- alpha-Al2O3 (R-3c), Be on Al's site, charge +2, spin 3/2, about C3 symmetry, nucleus: Al with 6 O at 1.83 to 2.00 Å, 2.0 Å from the atom with the most spin: HSE06 (remark: the isotropic part lacks core polarization) principal ²⁷Al hyperfine coupling of smallest magnitude -12.6 MHz, ²⁷Al principal hyperfine constant Aii (middle in magnitude) -12.6 MHz, largest-magnitude principal value of the ²⁷Al hyperfine tensor -12.7 MHz
- Hf1 O4 Zr1 (Pc), Al–Ti defect pair (Al_Zr–Ti_Hf), polar orthorhombic phase, Hf and Zr in alternate (001) planes, charge 0, spin 1/2, about C1 symmetry, nucleus: Al with 6 O at 1.92 to 1.98 Å, part of the defect, 1.97 Å from the atom with the most spin: HSE06 (remark: a lower, rearranged state exists; the isotropic part lacks core polarization) principal ²⁷Al hyperfine coupling of smallest magnitude -21.2 MHz, ²⁷Al principal hyperfine constant Aii (middle in magnitude) -23.9 MHz, largest-magnitude principal value of the ²⁷Al hyperfine tensor -24.3 MHz
- w-AlN, Zr–vacancy defect pair (Zr_Al–V_N), charge -1, spin 1/2, about Cs symmetry, nucleus: Al with 4 N at 1.87 to 1.90 Å, 3.32 Å from the atom with the most spin, mean of 2 alike: HSE06 (remark: the isotropic part lacks core polarization) principal ²⁷Al hyperfine coupling of smallest magnitude 7.15 MHz, ²⁷Al principal hyperfine constant Aii (middle in magnitude) 7.26 MHz, largest-magnitude principal value of the ²⁷Al hyperfine tensor 9.44 MHz